First-principles data

DFT-HSE06 gives N substituting for S (site 1 of 3) in Pb5SnS3Se3 (Pmm2) (1 in 12) (remark: doubtful) a substitution energy of 4.04 eV.
DFT-PBEsol predicts that Er incorporated on the In sublattice in indium monophosphide (1 of 16 replaced) (remark: doubtful) has a substitution energy of -0.70 eV.
WC predicts that Au incorporated on the Mg sublattice in chalcopyrite magnesium germanium diphosphide (1 of 10 replaced) (remark: doubtful: it includes the strain energy of another functional's geometry) has a substitution energy of 1.62 eV.
DFT-PBEsol gives Ti incorporated on the Nb sublattice (site 3 of 3) in TaNb5Mo6 (C2/m, No. 12) (1 of 10 replaced) a substitution energy of 0.10 eV.
rev-vdW-DF2 gives Te substituting for S in Pd2AgS3 (P-3m1) (1 in 18) (remark: doubtful: it includes the strain energy of another functional's geometry) a substitution energy of 0.45 eV.
r2SCAN+D3(BJ) gives Sb incorporated on the Se sublattice in W3VS7Se (P3m1, No. 156) (1 of 4 replaced) a substitution energy of 2.40 eV.
BLYP gives W incorporated on the Mo sublattice (next to 1 Mo and 7 Ta) in Ta4Mo3 (R3m, No. 160) (1 of 12 replaced) (remark: doubtful: it includes the strain energy of another functional's geometry) a substitution energy of 0.14 eV.
OFR2 predicts that Mo incorporated on the Ti sublattice in TiNbSi2As2 (P4mm, No. 99) (1 of 4 replaced) (remark: doubtful: it includes the strain energy of another functional's geometry) has a substitution energy of 0.85 eV.
PET-OMat-S (machine-learned potential) gives Cu incorporated on the Ir sublattice in IrPtSn4 (P4/mmm, No. 123) (1 of 4 replaced) a substitution energy of 1.13 eV.
DFT (LDA) gives Co incorporated on the Ni sublattice in YNiSi (I41md, No. 109) (1 of 10 replaced) (remark: doubtful: it includes the strain energy of another functional's geometry) a substitution energy of 0.43 eV.
DFT-PBEsol predicts that Nb incorporated on the Hf sublattice (site 1 of 2) in ordered Hf0.75Zr0.25C (P4/mmm, No. 123) (1 of 12 replaced) has a substitution energy of 0.55 eV.
DFT-HSE06 gives Ni substituting for Si (site 2 of 2) in Pd2Si (P31m) (1 in 9) (remark: doubtful) a substitution energy of 2.56 eV.